Computed values

Formula & Case & Method & Remark & Shortest F(adsorbate)–Al(surface) bond length [Å] & Length of the longest bond from fluorine to surface aluminum [Å] & Height h above the top non-H atom of the adsorbate-free slab [Å] \\
\hline
adsorbate-free Al (111) facet & F atom (bonded to 2 Al of the surface; one of 2 alike) of reacted ClF3 (split into Cl (on Al) and 3 × F (on Al)), surface coverage 0.91 nm⁻² & r2SCAN+rVV10 & other products may be lower & 1.82 & 1.88 & 2.0 \\
(0001)-oriented AlN with three-quarters of a monolayer of fluorine atoms, referenced to the topmost aluminum layer & F atom (bonded to 2 Al of the surface) of reacted CF2 (split into C (on Al and N) and 2 × F (on Al)), surface coverage 1.00 nm⁻² & r2SCAN+rVV10 & the slab has an unscreened polarization field; other products may be lower & 1.81 & 1.87 & -2.6 \\